Computed values

MS2 predicts that GaSb (R-3m) (remark: doubtful: it includes the strain energy of another functional's geometry) has an E − E_ZB of 82.78 meV per atom.